Calculated properties

## Zr3Ta4C7 (R3m), -4.5% biaxial strain in the (0001) plane, other dimensions held
vdW-DF-cx results
calculated band gap: 0.0 eV